Calculated properties

Formula	Symmetry	Case	Method	Electronic DOS in a window of about ±0.4 eV centered on the Fermi energy [states/eV per atom]
rock salt indium mononitride	-	-	DFT-LDA	0.032
HfTaC2	P4/mmm	N substituting for C (next to 2 Hf and 4 Ta), 6.25% N	rev-vdW-DF2	0.244
Zr2V2GeSi	P4mm	neutral Ge-on-Zr antisite (Ge(Zr)) (5-fold site), supercell of 24 atoms	r2SCAN+rVV10	0.529
TaNbS2Se2	P-6m2	neutral Nb monovacancy (V(Nb)), supercell of 24 atoms	DFT-LDA	0.630